DFT results

6H-zinc sulfide, initial space group P63mc, form 2 by PET-MAD-S 1.6 (machine-learned potential) → ΔE relative to P63mc (form 1) -0.52 meV per atom